First-principles data

Formula, Space group, Case, Method, Result
AsTeF, P63mc, -, GGA-PBEsol, mean high-frequency relative permittivity 10.89; direction-averaged n(0) 3.300
In4TeSe2S, Cm, -4.5% biaxial strain in the (100) plane, HSE06+D3(BJ), calculated band gap 1.51 eV
ZnGa2SiAs4, I-42m, -1% biaxial strain in the (100) plane, HSE, calculated band gap 1.66 eV
SrNb2Si2C, P4/mmm, -, PBEsol+DMFT, max. long-lived d moment (PM state) 0.154 Bohr magnetons; largest instantaneous d-electron local moment 1.702 Bohr magnetons; quasiparticle mass enhancement 1/Z 1.142
TiGeSi2O8, Immm, -, r²SCAN, longest Ge bond length in the first coordination shell 1.950 Å
ZnIn2SnO6, R3, +2.4% uniaxial strain along [0001], r²SCAN, calculated band gap 1.85 eV
Ti3MoCo2, P4/mmm, -, GGA-PBEsol, density of states N(E) averaged over approximately E_F ± 0.4 eV 0.931 states/eV per atom; maximum zone-centre phonon frequency ω_max of the modelled cell 324.6 cm^-1
CrCo3, Pm-3m, -, r²SCAN, magnetization M 1.23 μ_B/atom